{"formula": "monoclinic La2AlGaO6", "sg": "C2/m", "xc": "r2SCAN+D3(BJ)", "enthalpy of formation [eV/atom]": -3.3}